BaMgAu2Al2 (space group P-3m1), K_Ba, 1-in-9 replacement by r2SCAN meta-GGA -> substitution energy 1.3 eV
Fe2Co3PdPt (space group Cm) by DFT (PBEsol) -> net moment 1.6 μB/atom